W4SSe7 (P3m1), neutral Se-on-W antisite (site 1 of 4), 36-atom cell, from the pure elements | PBE+D3(BJ) | defect formation energy: 4.92 eV
Cd₆Se₅Te (R3), neutral selenium-on-cadmium antisite (site 3 of 4), 24-atom cell, from the pure elements | DFT-r2SCAN (remark: doubtful: it includes the strain energy of another functional's geometry) | defect formation energy: 3.21 eV